Calculations on TlLuTe₂ (space group P6₃/mmc, no. 194) with PBEsol yield a formation energy of -0.94 eV/atom.
Calculations on CaFeOS (space group Cmc2₁, no. 36) (with the lattice vectors of CaCoOS) with HSE06 yield a maximum spin magnetic moment on a single atom of 3.448 Bohr magnetons.
Calculations on Ni₆In₂BiSb (space group P-6m2, no. 187) with MACE-MPA-0 (machine-learned potential) yield a formation energy of -0.03 eV/atom.
Calculations on In₂BAs₃ (space group I4/mmm, no. 139) with LDA (remark: doubtful) yield an electronic density of states near the Fermi level (within about 0.2 eV) of 0.532 states/eV per atom.